DFT results

o-HfO$_{2}$ (space group No. 29), defect pair of a La-for-Hf substitution and a H interstitial, C1-symmetric defect with net charge -2 | HSE06 at r2SCAN's lattice | bond length H-Hf (the shortest at the defect): 2.023 Å